Computed values

| formula | symmetry | method | result |
|---|---|---|---|
| Ir₂Ni₄Pt₃ | C2/m | r2SCAN | formation energy -0.03 eV atom⁻¹ |
| K₃O₂S₂V | P2₁/c | HSE06 | computed E_g (direct) 3.42 eV; computed band gap with SOC 3.41 eV |
| NaPSn | P6₃mc | r²SCAN+rVV10 | CBM effective mass 0.31 mₑ |
| Al₄Cu₃PdY₂ | P4̄m2 | r2SCAN | modulus of elasticity in shear 42.7 GPa; Young's modulus of elasticity 113 GPa; transverse contraction ratio 0.32; density ρ 5.57 g cm⁻³; bulk modulus of elasticity 104 GPa; universal elastic anisotropy index 0.42 |
| C6H4CoN4O2 | P212121 | r²SCAN+rVV10 shifted to the HSE06 gap | E_onset (direct absorption, α = 1/μm) 3.80 eV; computed E_onset − E_g 0.02 eV; E_onset (direct absorption, α = 10/μm) 4.67 eV; linear absorption coefficient (direct transitions, 589 nm) 0.00 per μm; limiting efficiency of a 0.5-micrometre-thick solar cell based on the direct absorption spectrum 0.2 % |
| Co₂Si₇Y₃ | Amm2 | r2SCAN | resistivity–mean free path product along the worst axis 47.3 ×10⁻¹⁶ Ω m² |
| usovite-type Ba₂CaF₁₄Fe₂Mn | - | r²SCAN+U | principal component of the electric field gradient at the iron site -2.61 ×10²¹ V/m²; η of the EFG at Fe 0.91 |
| Al₂MnTe₄ | Fd3̄m | r²SCAN+rVV10 | Mn–Te nearest-neighbor distance 2.70 Å; Al–Te nearest-neighbor distance 2.80 Å |
| BaMn(CO3)2 | R-3 | r²SCAN+U shifted to the HSE06 gap | E_onset (direct absorption, α = 1/μm) 5.48 eV; computed E_onset − E_g 0.33 eV; E_onset (direct absorption, α = 10/μm) 6.02 eV; linear absorption coefficient (direct transitions, 589 nm) 0.00 per μm; limiting efficiency of a 0.5-micrometre-thick solar cell based on the direct absorption spectrum 0.0 % |
| InIr₂U₂ | P4/mbm | r2SCAN | DOS at E_F with SOC 1.13 per eV per atom |
| AgBr₃Mg | P3̄1m | r²SCAN+rVV10 shifted to the HSE06 gap | long-wavelength limit of the optical refractive index n_∞ 1.95; high-frequency dielectric constant ε_∞ 3.79; n at 589 nm 2.00; Δn (long-wavelength limit) 0.066; birefringence at a wavelength of 589 nm 0.072; reciprocal dispersive power 26 |
| Fe₂I₈Pt | C2/m | r²SCAN+U+rVV10 | Bader volume averaged over Fe sites 14.3 Å^3; Bader volume averaged over Pt sites 23.2 Å^3; Bader volume averaged over I sites 46.5 Å^3 |